r2SCAN predicts that tetragonal ordered SrCu2Sn0.5Ge1.5 [#115] has an electronic density of states at the Fermi level N(E_F) of 0.37 per eV per atom.
r2SCAN gives Hf3NbFe4 [P4/mmm] an electronic density of states at the Fermi level N(E_F) of 0.49 per eV per atom.
r2SCAN predicts that tetragonal PbPd6Sc [#123] has an electronic density of states at the Fermi level N(E_F) of 0.29 per eV per atom.
r2SCAN predicts that tetragonal Zn2Ag2Ca [#139] has an electronic density of states at the Fermi level N(E_F) of 0.40 per eV per atom.
r2SCAN+rVV10 gives tetragonal ZnAgBaSb2 [#119] an electronic density of states at the Fermi level N(E_F) of 0.34 per eV per atom.
r2SCAN+rVV10 predicts that tetragonal In2AgSe4 [#111] has an electronic density of states at the Fermi level N(E_F) of 0.61 per eV per atom.
r2SCAN predicts that monoclinic GaPt3Ba3 [#12] has an electronic density of states at the Fermi level N(E_F) of 0.40 per eV per atom.
r2SCAN predicts that NiPt3 [Pmm2] has an electronic density of states at the Fermi level N(E_F) of 1.12 per eV per atom.
r2SCAN gives trigonal Fe8W3Hf [#156] an electronic density of states at the Fermi level N(E_F) of 0.85 per eV per atom.
r2SCAN gives La2MgAl [P4/mmm] an electronic density of states at the Fermi level N(E_F) of 0.89 per eV per atom.
r2SCAN+U gives trigonal MnCuAsO6 [#163] an electronic density of states at the Fermi level N(E_F) of 0.24 per eV per atom.
r2SCAN predicts that ScPtCuAu [I-4m2] has an electronic density of states at the Fermi level N(E_F) of 0.36 per eV per atom.
r2SCAN predicts that orthorhombic Ga7Cu2Y3 [#65] has an electronic density of states at the Fermi level N(E_F) of 0.38 per eV per atom.
r2SCAN predicts that orthorhombic Au5PtPd6 [#71] has an electronic density of states at the Fermi level N(E_F) of 0.91 per eV per atom.
r2SCAN predicts that Zr3Al4C6 [R-3m] has an electronic density of states at the Fermi level N(E_F) of 0.15 per eV per atom.
r2SCAN gives orthorhombic CuCoTi [#63] an electronic density of states at the Fermi level N(E_F) of 0.76 per eV per atom.
r2SCAN+rVV10 gives monoclinic PdCeNaSe3 [#11] an electronic density of states at the Fermi level N(E_F) of 0.31 per eV per atom.
r2SCAN predicts that tetragonal Sc4AsSe4 [#87] has an electronic density of states at the Fermi level N(E_F) of 0.30 per eV per atom.
r2SCAN gives monoclinic Ga5Co2Y4 [#10] an electronic density of states at the Fermi level N(E_F) of 0.57 per eV per atom.
r2SCAN+rVV10 gives tetragonal Bi2Ca [#141] an electronic density of states at the Fermi level N(E_F) of 0.29 per eV per atom.
r2SCAN gives rhombohedral GaRu3Y2 [#166] an electronic density of states at the Fermi level N(E_F) of 0.60 per eV per atom.
r2SCAN gives cubic AgHf3 [#223] an electronic density of states at the Fermi level N(E_F) of 0.96 per eV per atom.
r2SCAN predicts that monoclinic Ag3YbP2S8 [#15] has an electronic density of states at the Fermi level N(E_F) of 0.58 per eV per atom.
r2SCAN predicts that monoclinic Y6C3Cl5 [#12] has an electronic density of states at the Fermi level N(E_F) of 0.16 per eV per atom.
r2SCAN gives orthorhombic Al6CuRu5 [#71] an electronic density of states at the Fermi level N(E_F) of 0.40 per eV per atom.
r2SCAN predicts that tetragonal Pd9Cr2Sc [#123] has an electronic density of states at the Fermi level N(E_F) of 0.94 per eV per atom.
r2SCAN gives tetragonal Ni2MgY2 [#127] an electronic density of states at the Fermi level N(E_F) of 0.72 per eV per atom.
r2SCAN+U+rVV10 predicts that CuNiI4 [C2] has an electronic density of states at the Fermi level N(E_F) of 0.75 per eV per atom.
r2SCAN gives orthorhombic GaMg6Ca [#38] an electronic density of states at the Fermi level N(E_F) of 0.41 per eV per atom.
r2SCAN gives InSnF6 [Fm-3m] an electronic density of states at the Fermi level N(E_F) of 0.17 per eV per atom.
r2SCAN predicts that trigonal Pt2LaCaP2 [#164] has an electronic density of states at the Fermi level N(E_F) of 0.19 per eV per atom.
r2SCAN predicts that hexagonal Zn3PdHf2 [#191] has an electronic density of states at the Fermi level N(E_F) of 0.64 per eV per atom.